compound  space group  theory  remark  ΔE_mix vs. Cm Mg2Ge4S3Se3 and Cm Mg2Ge4Te3Se3 [meV per atom]
Ge4 Mg2 S2 Se3 Te1  Cm  HSE06 hybrid DFT  doubtful: it includes the strain energy of another functional's geometry  9.036